With r²SCAN, we obtain for a film, in (001) orientation, of Mo (about 8 Å thick, with W for the outermost Mo) a near-Fermi-level density of states (DOS, window half-width ≈ 0.2 eV) of 0.815 states/eV per atom.
With HISS, we obtain for Cd8Zn6SeS13 in C2 a computed maximum bandgap in the neighbourhood of the Fermi energy of 2.763 eV and a computed energy separation between the highest filled and lowest empty states of 2.763 eV.